Q: What does optB88-vdW give for C2I4O2Pt2 (space group #15) (-0.75% biaxial strain in the (001) plane) (remark: doubtful)?
A: The electron effective mass m* is 1.93 m0.

Task: estimate the r²SCAN+D3(BJ) result for CS14 (space group #166) (+1.5% biaxial strain in the (0001) plane).
Answer: hole effective mass mh* harmonically averaged over directions 2.437 m0, strain energy per atom 0.731 meV atom⁻¹ and average in-plane stress (σxx + σyy)/2 (tensile > 0) 0.295 GPa